DFT results

IrRhZnSi (110) (F-43m), slab thickness = 4.2 Å; PBEsol (remark: doubtful); mean density of states in a window of roughly ±0.2 eV centred on EF 0.605 states/eV per atom
In5Ga2As7 (R3m), Ge substituting for Ga (site 1 of 2), 25% Ge; HSE06 (remark: doubtful: the moment doesn't fit the electron count, so bands are partly filled on this k-mesh); theoretical energy separation between the highest filled and lowest empty states 0.000 eV; total magnetic moment per cell 0.703 Bohr magnetons; largest single-site spin moment (m_max) 0.166 Bohr magnetons
MnGa6 (Cmcm); r2SCAN; mean density of states in a window of roughly ±0.4 eV centred on EF 0.277 states/eV per atom
A15 Nb3Pt, Ge-for-Nb substitution (GeNb), 1/24 substitution; PET-MAD-S 1.6 (machine-learned potential); substitution energy 0.01 eV
KPF6 (11-20) (R-3), slab thickness = 7.3 Å; r2SCAN; theoretical VBM–CBM gap 8.56 eV
LaNbMnGe2 (I-4m2), (100) surface, 4.0 Å film; BEEF-vdW; vacuum work function 3.84 eV
GdFeC2 (010) (Amm2), slab thickness = 13.5 Å; r2SCAN; vacuum work function 4.24 eV
Ti2NiAl3, (10-10)-oriented film, thickness: approx. 9 Å, indexing: ordered cell; WC; mean density of states in a window of roughly ±0.2 eV centred on EF 1.005 states/eV per atom; spin polarization around the Fermi energy -4.85 %; largest single-site spin moment (m_max) 0.568 Bohr magnetons
AgAlS2 (P3m1), Sb-for-Al substitution (SbAl), 1/9 substitution; MACE-MPA-0 (machine-learned potential); substitution energy 2.45 eV
MgYSc (P4/nmm), (100) surface, 5.0 Å film; v2-sregTM; mean density of states in a window of roughly ±0.2 eV centred on EF 1.734 states/eV per atom
Cu7Al (11-20) (R-3m), slab thickness = 6.4 Å; r2SCAN; mean NN distance 2.448 Å; slab thickness between the outermost nuclei 5.723 Å; smallest interatomic separation 2.411 Å
Ta4W, (100) film, about 7 Å thick ({210} on the underlying cubic axes); HISS; vacuum work function 4.16 eV